Calculated properties

The (Cl_i + S_Si) complex in Si was studied in r²SCAN, where its E_bind for (S_Si-Cl_i)^• formed from S_Si^× + Cl_i^• (positive if bound) equals 1.81 eV.

Within HSE06, the (H_i + F_i) complex in GaN (remark: F_i–H_i can rearrange into a lower defect; F_i can rearrange into a lower defect) is found to have an E_bind for Fermi level in the middle of the gap (positive if bound) of 1.40 eV, an E_bind for Fermi level at the conduction band minimum (positive if bound) of 0.67 eV and an E_bind for neutral defects (positive if bound) of 3.93 eV.

Within PBE0, Cl on O's site next to Nb on Zr's site in monoclinic ZrO2 (P21/c) is found to have an E_bind for (Cl_O-Nb_Zr)^•• formed from Cl_O^• + Nb_Zr^• (positive if bound) of -0.17 eV, an E_bind for (Cl_O-Nb_Zr)^• formed from Cl_O^• + Nb_Zr^× (positive if bound) of 0.23 eV, an E_bind for (Cl_O-Nb_Zr)^× formed from Cl_O^• + Nb_Zr′ (positive if bound) of 0.73 eV, an E_bind for (Cl_O-Nb_Zr)′ formed from Cl_O^× + Nb_Zr′ (positive if bound) of 0.58 eV and an E_bind for (Cl_O-Nb_Zr)′′ formed from Cl_O′ + Nb_Zr′ (positive if bound) of 0.62 eV.

Zr on La's site next to interstitial H in hexagonal La2O3 (P-3m1) was studied in HSE06, where its E_bind for Fermi level at the host's own trapped hole's level (positive if bound) equals 0.43 eV, its E_bind for Fermi level in the middle of the gap (positive if bound) equals 0.43 eV and its E_bind for Fermi level at the conduction band minimum (positive if bound) equals 0.20 eV.

The (Ta_Hf + C_O) complex in monoclinic HfO2 was studied in HSE06 (remark: C_O–Ta_Hf(+7) may not be converged; the host may rearrange around C_O(+6); C_O(+6) may not be converged), where its E_bind for (C_O-Ta_Hf)^••••••• formed from C_O^•••••• + Ta_Hf^• (positive if bound) equals -1.99 eV.

Within HSE06, the (Zn_In + Mg_In) complex in c-In2O3 (remark: the host may rearrange around Mg_In–Zn_In(+1); the host may rearrange around Zn_In(+1)) is found to have an E_bind for (Mg_In-Zn_In)^• formed from Mg_In^× + Zn_In^• (positive if bound) of 1.51 eV.

Within HSE06, the (V_Zn + Sn_Ga) complex in monoclinic InGaZnO4 (#10) (chemically ordered alloy) is found to have an E_bind for (Sn_Ga-V_Zn)′ formed from Sn_Ga^• + V_Zn′′ (positive if bound) of 0.98 eV.

Within HSE06, the (H_i + Si_Hf) complex in monoclinic HfZrO4 (#7) (chemically ordered alloy) is found to have an E_bind for Fermi level at the host's own trapped hole's level (positive if bound) of 0.06 eV, an E_bind for Fermi level in the middle of the gap (positive if bound) of 0.75 eV and an E_bind for neutral defects (positive if bound) of 1.16 eV.

Within HSE06, Hf on Si's site next to interstitial Li in alpha-quartz SiO2 (P3221) is found to have an E_bind for (Hf_Si-Li_i)^• formed from Hf_Si^× + Li_i^• (positive if bound) of 0.10 eV.

Si on Ge's site next to a vacancy of Ge in rutile GeO2 (P42/mnm) was studied in r²SCAN (remark: the host may rearrange around Si_Ge–v_Ge(0); Si_Ge–v_Ge can rearrange into a lower defect; v_Ge(0) can rearrange into a lower defect; the host may rearrange around v_Ge(0); v_Ge can rearrange into a lower defect), where its E_bind for (Si_Ge-V_Ge)^× formed from Si_Ge^× + V_Ge^× (positive if bound) equals -0.09 eV.

The (H_i + N_O) complex in alpha-Al2O3 (#167) was studied in HSE06 (remark: N_O–H_i(+4) may not be converged; the host may rearrange around N_O–H_i(+4)), where its E_bind for (N_O-H_i)^•••• formed from N_O^••• + H_i^• (positive if bound) equals -0.89 eV.

Within HSE06, the (S_C + N_C) complex in 4H-SiC (#186) is found to have an E_bind for Fermi level at the valence band maximum (positive if bound) of -0.90 eV, an E_bind for Fermi level in the middle of the gap (positive if bound) of -0.90 eV, an E_bind for Fermi level at the conduction band minimum (positive if bound) of 0.44 eV and an E_bind for neutral defects (positive if bound) of 0.44 eV.

Within HSE06, the (Li_Ga + Ca_Ga) complex in β-Ga2O3 (remark: the host may rearrange around Ca_Ga–Li_Ga(+1)) is found to have an E_bind for (Ca_Ga-Li_Ga)^• formed from Ca_Ga^× + Li_Ga^• (positive if bound) of 1.59 eV.

The (N_B + C_B) complex in h-BN (#194) was studied in HSE06 (remark: N_B(+2) may not be converged), where its E_bind for Fermi level at the valence band maximum (positive if bound) equals -1.80 eV.

Within HSE06, La on Hf's site next to Y on Hf's site in HfSiO4 (I41/amd) is found to have an E_bind for (La_Hf-Y_Hf)^× formed from La_Hf^• + Y_Hf′ (positive if bound) of 0.19 eV, an E_bind for (La_Hf-Y_Hf)′ formed from La_Hf^× + Y_Hf′ (positive if bound) of 0.03 eV and an E_bind for (La_Hf-Y_Hf)′′ formed from La_Hf′ + Y_Hf′ (positive if bound) of -0.31 eV.

Within r²SCAN, the (B_Si + As_Si) complex in zinc blende SiGe (chemically ordered alloy) (remark: As_Si–B_Si(0) can rearrange into a lower defect; B_Si(-1) can rearrange into a lower defect) is found to have an E_bind for (As_Si-B_Si)^× formed from As_Si^• + B_Si′ (positive if bound) of 0.33 eV.

Within HSE06, the (O_i + Sn_Ge) complex in Ge is found to have an E_bind for (Sn_Ge-O_i)^× formed from Sn_Ge^× + O_i^× (positive if bound) of -0.07 eV.

Within HSE06, the (V_Zn + F_O) complex in ZnO is found to have an E_bind for (F_O-V_Zn)^• formed from F_O^• + V_Zn^× (positive if bound) of 0.95 eV, an E_bind for (F_O-V_Zn)^× formed from F_O^• + V_Zn′ (positive if bound) of 1.32 eV and an E_bind for (F_O-V_Zn)′ formed from F_O^• + V_Zn′′ (positive if bound) of 1.66 eV.

The (V_Si + O_N) complex in sinoite (Si2N2O) was studied in HSE06 (remark: O_N–v_Si can rearrange into a lower defect; the host may rearrange around v_Si(-2); v_Si can rearrange into a lower defect), where its E_bind for (O_N-V_Si)′ formed from O_N^• + V_Si′′ (positive if bound) equals 3.73 eV.

Within r²SCAN, the (Mg_Si + C_Si) complex in β-Si3N4 (#176) (remark: the host may rearrange around C_Si–Mg_Si(+1)) is found to have an E_bind for (C_Si-Mg_Si)^• formed from C_Si^• + Mg_Si^× (positive if bound) of 2.14 eV.

The (N_i + Sc_Al) complex in AlN was studied in HSE06, where its E_bind for (Sc_Al-N_i)^•• formed from Sc_Al^× + N_i^•• (positive if bound) equals 0.14 eV, its E_bind for (Sc_Al-N_i)^• formed from Sc_Al^× + N_i^• (positive if bound) equals 0.10 eV, its E_bind for (Sc_Al-N_i)^× formed from Sc_Al^× + N_i^× (positive if bound) equals 0.57 eV, its E_bind for (Sc_Al-N_i)′ formed from Sc_Al^× + N_i′ (positive if bound) equals 0.68 eV and its E_bind for (Sc_Al-N_i)′′′ formed from Sc_Al^× + N_i′′′ (positive if bound) equals 0.87 eV.

O on F's site next to O on F's site in CaF2 (Fm-3m) was studied in HSE06, where its E_bind for (O_F-O_F)^× formed from O_F^× + O_F^× (positive if bound) equals 1.61 eV and its E_bind for (O_F-O_F)′′ formed from O_F′ + O_F′ (positive if bound) equals -0.67 eV.